Simulation summary

[PBEsol on HSE06 geometries] HfO2 in Pca21, Y on Hf's site next to Zr on Hf's site, charge 0, spin 1/2, about C1 symmetry, nucleus: Hf with 7 O at 2.02 to 2.22 Å, 2.2 Å from the atom with the most spin (remark: the electron may be partly the host's own; the isotropic part lacks core polarization): isotropic ¹⁷⁷Hf hyperfine coupling a = -16.3 MHz, axial ¹⁷⁷Hf hyperfine coupling b (A∥ = a + 2b) = -0.37 MHz